We ran PBEsol on a sheet of Mo2WS3Te3 (remark: doubtful: it includes the strain energy of another functional's geometry) and found that its energy of mixing from MoSTe and WSTe as such sheets is -2.612 meV/atom.